## Sc5Ag4In in No. 123, (100) surface plane, 4 Ag (out of Ag4In) termination above 5 Sc and, on the other side, In (out of Ag4In) termination above 5 Sc
r²SCAN results
mean surface energy γ: 1.46 J/m²
mean direction-averaged surface stress (tensile positive): 1.0 N/m

## Mg4PdPt2Ag in R-3m, (0001) surface, ending in Ag over Mg and, on the other side, ending in Mg over Pt
r²SCAN results
mean surface energy γ: 1.18 J/m²
mean direction-averaged surface stress (tensile positive): 1.3 N/m

## TaNiP8 in No. 163, (10-11) surface plane, a half-occupied layer of P termination above P and, on the other side, a half-occupied layer of P termination above 3 P
r²SCAN results
mean surface energy γ: 1.27 J/m²
mean direction-averaged surface stress (tensile positive): 1.2 N/m

## V3S5 in No. 1, (01-1) surface plane, a half-occupied layer of V termination above 5 S
r²SCAN results
mean surface energy γ: 0.55 J/m²
mean direction-averaged surface stress (tensile positive): -0.3 N/m

## Sr2Bi2Ti2OF2 in No. 139, (101) surface plane, F termination above Sr and Sr and, on the other side, TiO termination above Bi
r²SCAN results
mean surface energy γ: 0.83 J/m²
mean direction-averaged surface stress (tensile positive): 0.8 N/m

## ordered W0.75Mo0.25 in No. 71, (101) surface plane, Mo termination above W and, on the other side, W termination above W and W
r²SCAN results
mean surface energy γ: 3.86 J/m²
mean direction-averaged surface stress (tensile positive): 3.8 N/m

## strontium hafnium oxide (SrHfO3) in No. 63, (001) surface plane, Sr2O2 termination above O and, on the other side, O termination above Hf2O2
r²SCAN results
mean surface energy γ: 1.29 J/m²
filled surface-state level above Ev: 0.76 eV
mean direction-averaged surface stress (tensile positive): 1.2 N/m

## ZrV6P4 in No. 187, (20-21) surface plane, VP termination above 3 V and, on the other side, P termination above 2 P
r²SCAN results
mean surface energy γ: 1.86 J/m²
mean direction-averaged surface stress (tensile positive): 1.1 N/m

## MgMnV(PO4)2F2 in No. 2, (001) surface plane, O termination above V and, on the other side, O termination above PF, O and O
r²SCAN results
mean surface energy γ: 1.14 J/m²
mean direction-averaged surface stress (tensile positive): -1.3 N/m

## TiW7 in Im-3m, (211) surface, ending in 4 W over TiW3 and, on the other side, ending in TiW3 over 4 W
r²SCAN results
mean surface energy γ: 3.65 J/m²
mean direction-averaged surface stress (tensile positive): 3.1 N/m

## ordered Ge0.3125Si0.6875 in No. 8, (100) surface plane, GeSi3 termination above GeSi3, GeSi3, GeSi3 and GeSi3 and, on the other side, Ge2Si2 termination above GeSi3 and Ge2Si2
r²SCAN results
mean surface energy γ: 1.34 J/m²
offset of the empty surface band minimum below the bulk CBM: 0.55 eV
mean direction-averaged surface stress (tensile positive): 1.3 N/m

## PuIn3 in Pm-3m, (110) surface, ending in 2 In over PuIn and, on the other side, ending in PuIn over 2 In
r²SCAN results
mean surface energy γ: 1.00 J/m²
mean direction-averaged surface stress (tensile positive): 0.4 N/m

## La5Sb3Br in P63/mcm, (10-10) surface, ending in LaSbBr over La and, on the other side, ending in La over La and Sb
r²SCAN+rVV10 results
mean surface energy γ: 0.94 J/m²
mean direction-averaged surface stress (tensile positive): 0.6 N/m

## Bi4As3S in No. 6, (100) surface plane, 2 As termination above 2 Bi and, on the other side, 2 Bi termination above S
r²SCAN+rVV10 results
mean surface energy γ: 0.44 J/m²
mean direction-averaged surface stress (tensile positive): 2.3 N/m

## Ni3P-type Ta3Ge, (101) surface plane, Ge termination above Ta and Ta
r²SCAN results
mean surface energy γ: 2.55 J/m²
mean direction-averaged surface stress (tensile positive): 3.4 N/m

## AuO in No. 15, (001) surface plane, O termination above 2 Au
r²SCAN results
mean surface energy γ: 0.96 J/m²
mean direction-averaged surface stress (tensile positive): 0.9 N/m

## LaNi3Al9 in No. 155, (01-12) surface plane, a half-occupied layer of LaAl termination above Al, Al and 2 Ni and, on the other side, a half-occupied layer of LaAl termination above Al, Al and Ni2Al
r²SCAN results
mean surface energy γ: 1.62 J/m²
mean direction-averaged surface stress (tensile positive): 1.3 N/m

## ScTiCu4Ga2 in No. 123, (100) surface plane, ScCu2Ga termination above TiCu2Ga and, on the other side, TiCu2Ga termination above ScCu2Ga
r²SCAN results
mean surface energy γ: 1.70 J/m²
mean direction-averaged surface stress (tensile positive): 2.5 N/m

## La2PdPtZn4 in No. 38, (001) surface plane, La termination above 2 Zn and Pd and, on the other side, La termination above 2 Zn and Pt
r²SCAN results
mean surface energy γ: 1.05 J/m²
mean direction-averaged surface stress (tensile positive): 1.2 N/m

## Ni7Si8 in No. 10, (100) surface plane, Ni termination above Ni and Si and, on the other side, Ni termination above Si
r²SCAN results
mean surface energy γ: 1.97 J/m²
mean direction-averaged surface stress (tensile positive): 0.6 N/m

## Mg2Sn2As3P in No. 5, (110) surface plane, a half-occupied layer of As termination above Mg
r²SCAN+rVV10 results
mean surface energy γ: 0.88 J/m²
mean direction-averaged surface stress (tensile positive): 1.9 N/m

## CaCrO3 in Pnma, (010) surface, ending in O over Cr and, on the other side, ending in CaO over O
r²SCAN+U results
mean surface energy γ: 1.27 J/m²
mean direction-averaged surface stress (tensile positive): 1.7 N/m

## AuNbS2 in No. 187, (10-10) surface plane, AuS2 termination above Nb and, on the other side, Nb termination above AuS2
r²SCAN results
mean surface energy γ: 1.15 J/m²
mean direction-averaged surface stress (tensile positive): 0.4 N/m

## ScTi9N9 in No. 2, (001) surface plane, N termination above 2 Ti and, on the other side, 2 Ti termination above 2 N
r²SCAN results
mean surface energy γ: 2.47 J/m²
mean direction-averaged surface stress (tensile positive): 0.8 N/m